DFT results

transition-state theory on r2SCAN+rVV10 gives the reaction BuCHCH2 → C6H12(CH3)* (in which the surface's Si-C bond parts, with what it took from the surface in brackets; BuCHCH2 = 1-hexene) on methylated a-SiO2 representing SiOCH, with surface densities of 2.8 nm⁻² for Si-CH3 and 1.4 nm⁻² for OH (1.45 nm² cell, gas at 10 Pa) (remark: this method missed its lab check on sticking probabilities; one patch of a glass that a learned potential made; the slab may have a lower form; with estimated vibrations) a log₁₀ of the net reaction rate per surface site (s⁻¹) at 150 °C, side reactions ignored of -36.6, a log₁₀ of the net reaction rate per surface site (s⁻¹) at 250 °C, side reactions ignored of -29.9, a log₁₀ of the net reaction rate per surface site (s⁻¹) at 350 °C, side reactions ignored of -25.3 and a log₁₀ of the net reaction rate per surface site (s⁻¹) at 450 °C, side reactions ignored of -21.9.
transition-state theory on r2SCAN+rVV10 gives the reaction O-H* + Hf(NEtMe)4 → O-Hf(NEtMe)3* + HNEtMe (Hf(NEtMe)4 = tetrakis(ethylmethylamido)hafnium) at a full inhibitor layer of bis(dimethylamino)dimethylsilane (bound by SiMe2(NMe2)2 + H* → SiC4H12N* + C2H7N; 1.7 per nm²) on OH-terminated amorphous HfO2 (6.7 OH nm⁻²) (1.19 nm² cell, gas at 10 Pa) (remark: not checked against measurements; a surface atom is drawn up, over an unknown barrier; an unconfirmed saddle; one patch of a glass that a learned potential made; with estimated vibrations) a log₁₀ of the net reaction rate per surface site (s⁻¹) at 150 °C, side reactions ignored of -15.2, a log₁₀ of the net reaction rate per surface site (s⁻¹) at 250 °C, side reactions ignored of -13.4 and a log₁₀ of the net reaction rate per surface site (s⁻¹) at 350 °C, side reactions ignored of -12.1.
transition-state theory on rev-vdW-DF2//r2SCAN+rVV10 gives the reaction N-H* + SiH4 → N-SiH3* + H2 on amorphous Si3N4 with 4.3 NH2 and 4.3 NH per nm² (1.16 nm² cell, gas at 10 Pa) (remark: this method missed its lab check on sticking probabilities; its edge-sharing tetrahedra may be unusually reactive; one patch of a glass that a learned potential made; the saddle may be that of another motion; the slab has a lower form) a log₁₀ of the net reaction rate per surface site (s⁻¹) at 150 °C, side reactions ignored of -13.2, a log₁₀ of the net reaction rate per surface site (s⁻¹) at 250 °C, side reactions ignored of -10.5, a log₁₀ of the net reaction rate per surface site (s⁻¹) at 350 °C, side reactions ignored of -8.7 and a log₁₀ of the net reaction rate per surface site (s⁻¹) at 450 °C, side reactions ignored of -7.4.
transition-state theory on r2SCAN+rVV10 predicts that the reaction O-H* + InMe3 → O-InMe2* + CH4 (InMe3 = trimethylindium) on OH-terminated amorphous Al2O3 (7.2 OH nm⁻²) (1.11 nm² cell, gas at 10 Pa) (remark: this method missed its lab check on sticking probabilities; includes a surface proton's move; one patch of a glass that a learned potential made; the slab has a lower form; with estimated vibrations) has a log₁₀ of the net reaction rate per surface site (s⁻¹) at 150 °C, side reactions ignored of 4.3, a log₁₀ of the net reaction rate per surface site (s⁻¹) at 250 °C, side reactions ignored of 4.3, a log₁₀ of the net reaction rate per surface site (s⁻¹) at 350 °C, side reactions ignored of 4.2 and a log₁₀ of the net reaction rate per surface site (s⁻¹) at 450 °C, side reactions ignored of 4.2.
transition-state theory on rev-vdW-DF2//r2SCAN+rVV10 gives the reaction HfCpCl3 → Hf(C5H5)Cl2* + Cl* (HfCpCl3 = trichloro(cyclopentadienyl)hafnium) at a full inhibitor layer of aniline (bound by aniline → C6H6N* + ½ H2; 1.9 per nm²), less one molecule per cell, on Ru(0001) (clean surface) (1.57 nm² cell, gas at 10 Pa) (remark: not checked against measurements; an unconfirmed saddle; the product can fall back, so it assumes a further step that takes 1 s; with estimated vibrations) a log₁₀ of the net reaction rate per surface site (s⁻¹) at 150 °C, side reactions ignored of 3.9, a log₁₀ of the net reaction rate per surface site (s⁻¹) at 250 °C, side reactions ignored of 3.5 and a log₁₀ of the net reaction rate per surface site (s⁻¹) at 350 °C, side reactions ignored of 3.1.
transition-state theory on r2SCAN+rVV10 predicts that the reaction [C4H3N]H* + Hf(NMe2)4 → [C4H3N]Hf(NMe2)3* + HNMe2 (Hf(NMe2)4 = tetrakis(dimethylamido)hafnium) at a full inhibitor layer of pyrrole (bound by pyrrole → C4H4N* + ½ H2; 4.7 per nm²), less one molecule per cell, on W(110) (clean surface) (1.48 nm² cell, gas at 10 Pa) (remark: not checked against measurements; with estimated vibrations) has a log₁₀ of the net reaction rate per surface site (s⁻¹) at 150 °C, side reactions ignored of 4.1, a log₁₀ of the net reaction rate per surface site (s⁻¹) at 250 °C, side reactions ignored of 3.3 and a log₁₀ of the net reaction rate per surface site (s⁻¹) at 350 °C, side reactions ignored of 1.8.